Formula	Space group	System	Functional	Remark	Work function [eV]
YNi4As2	P4_2/mnm	(001) facet, 3.7 Å film	DFT (LDA)	-	4.44
LaFeAl4	Pmma	(001) surface, 20.7 Å film	DFT-r2SCAN	-	3.02
Pt6Pd5Ga	Immm	(001) facet, 5.8 Å film	DFT-PBEsol	-	5.42
Zr2TiGa2	P4/mbm	(100) facet, 10.5 Å film	DFT-r2SCAN	-	3.78
MgNbCo2	P4/mmm	(110) surface, 4.3 Å film	DFT-PBEsol	-	4.14
Ta2BSe2	-	sulfur dopant on a selenium site (S(Se)) in a sheet, 1 in 14	r²SCAN+D3(BJ)-ATM	doubtful	5.26
Ge3C	-	(11-20) surface slab, about 7 Å thick ({110} on the underlying cubic axes), with Sn for the outermost Ge	DFT-HSE06	-	4.28
Mn2NiAl3	P4/mmm	(101) facet, 8.0 Å film	HISS	-	4.07
HfTi2N	Cmmm	(100) surface, 9.1 Å film	DFT-PBEsol	-	4.23
MgSc2Ir	-	(110) surface slab, about 9 Å thick (on the ordered crystal's own axes), with Ru for the outermost Ir	optB86b-vdW	-	3.82
TiAuAl	I4mm	(110) facet, 8.3 Å film	DFT-HSE06	-	4.39
Mn2Rh3Ge	P-3m1	(11-20) facet, 4.2 Å film	DFT-HSE06	-	4.47
BaIr	R-3m	(11-20) surface, 4.4 Å film	DFT-r2SCAN	-	2.58
Mg3IrCu	Cmcm	(100) facet, 8.9 Å film	optB86b-vdW	-	3.85
ScHf2NiCu2Al3	Amm2	(010) facet, 5.6 Å film	r²SCAN+rVV10	-	3.54
AuAg2In	I4/mmm	(100) facet, 4.1 Å film	DFT-PBEsol	doubtful	4.31
TiSn2	Fddd	(010) facet, 4.8 Å film	DFT-PBEsol	-	3.90
AuZn2Ga	P4/mmm	(110) surface, 9.8 Å film	HSE12	-	4.35
SrCuMnSe3	P21/m	(010) surface, 7.8 Å film	BEEF-vdW	-	4.33
Fe3Co2	P4/mmm	(110) surface, 7.9 Å film	GAM	-	4.56
Au2Cu	-	(001) surface slab, about 11 Å thick, with Zn for the outermost Au	OFR2	-	3.73
Ti5S4	I4/m	(110) surface, 19.7 Å film	MS1	-	3.39
TiTaFeCo	F-43m	(110) facet, 4.2 Å film	PBEsol+SOC	-	4.33
W3GeSi5	-	(110) surface slab, about 9 Å thick, with Sn for the outermost Ge	DFT-PBEsol	-	4.36
titanium digermanide	-	(0001) surface slab, about 11 Å thick, with Hf for the outermost Ti	DFT-HSE06	-	3.72
FePt2Au	R-3m	(11-20) facet, 8.3 Å film	r²SCAN+rVV10	-	4.91
WPtNi2	I-4m2	(100) facet, 3.6 Å film	vdW-DF-C09	-	4.85
ZrRhAs	Pnma	(010) facet, 5.9 Å film	DFT-PBEsol	-	4.24
TaNbMoMn	P4mm	(110) facet, 6.6 Å film	HISS	doubtful: the cells may be in different spin or electronic states, so their differences needn't come from the stated change	4.77
BaTiH4	R-3m	(11-20) facet, 8.6 Å film	DFT-PBEsol	-	1.74
WRhPt	Imm2	(010) surface, 9.7 Å film	DFT-r2SCAN	-	4.86
MnSbTe	-	2D sheet	HSE03	doubtful: this k-mesh is coarse for a metal	4.58